{"compound": "orthorhombic perovskite CaCl3K", "method": "TASK", "calculated difference between the minimum direct gap and the fundamental gap with the TASK functional [eV]": 0.00}
{"compound": "βII-Li2MnO4Si", "method": "r²SCAN+U", "D_calc [g/cm3]": 3.19, "formation energy with respect to competing phases [meV atom⁻¹]": -29}